First-principles data

At the OFR2 level, Fe substituting for Pd in AgPd₆Pt (Fm3̄m) (1 out of 24) shows a degree of spin polarisation around EF of -9.32 % and a maximum atom-resolved spin moment of 3.412 Bohr magnetons.